DFT (PBEsol) run on triclinic Ga2AlAsSb2 (P1) finished: volume per atom = 26.7 Å3/atom
r²SCAN+D3(BJ) run on triclinic barium lanthanum ruthenium oxide (Ba2LaRuO6) (P-1), Hf-on-La substitution, substitution level 1/4 (remark: not the ground state) finished: calculated maximum bandgap in the neighbourhood of the Fermi energy = 0.531 eV, calculated gap between the highest occupied and lowest unoccupied levels = 0.000 eV
DFT (r2SCAN) run on orthorhombic germanium disulphide (Fdd2), C-on-S substitution (site 1 of 3), substitution level 1/24 finished: total magnetization of the cell = 2 μ_B, maximum atom-resolved spin moment = 1.118 μ_B
HISS run on MnAl3 intermetallic, thin (100)-oriented layer, ~9 Å thick, outermost Al replaced by In finished: calculated band gap Eg = 0.00 eV
DD-RSH-CAM run on WMoSe3Te (P-6m2), neutral Se-on-W antisite, 48-atom cell finished: calculated maximum bandgap in the neighbourhood of the Fermi energy = 0.370 eV
DFT (PBEsol) run on ZrTiAg intermetallic, thin (101)-oriented layer, film thickness ~10 Å finished: electronic density of states near the Fermi level (within about 0.2 eV) = 1.292 states/eV per atom
DFT (r2SCAN) run on LiSbS (P21/m), O substituting for S, 1 in 8 finished: lattice constant a = 4.455 angstrom, cell parameter along the b axis = 4.372 angstrom, cell length c = 6.928 angstrom, average distance from the dopant site to its 5 nearest neighbors = 2.121 angstrom, change in cell volume per atom = -4.258 %
DFT (r2SCAN) run on rhombohedral copper indium oxide (CuInO3) (R3m), (11-20) slab, d_slab = 10.2 Å (remark: doubtful: the cells may differ in a second way, such as a distortion that only some of them made, so their differences needn't come from the stated change) finished: γ_surf = 0.78 J/m2
hybrid DFT (HSE06) run on trigonal Pd4Ag5Sn3 intermetallic (P3m1), Bi-on-Sn substitution (next to 6 Ag and 6 Sn), substitution level 1/12 finished: electronic density of states near the Fermi level (within about 0.4 eV) = 0.272 states/eV per atom
hybrid DFT (HSE06) run on cubic CoSeS(001) surface (P213), d_slab = 5.6 Å (remark: doubtful: this k-mesh is coarse for a metal) finished: ionization energy = 5.72 eV
HISS run on orthorhombic rubidium nickel sulfide (Rb2Ni3S4) (Fmmm), (110) slab, d_slab = 5.0 Å finished: ionization energy = 3.36 eV
PET-OMat-S (machine-learned potential) run on tetragonal Ir10NiPd intermetallic (I4/mmm) finished: transverse wave speed cT in a polycrystalline solid = 2.928 km s⁻¹, θD from elastic constants = 398.9 K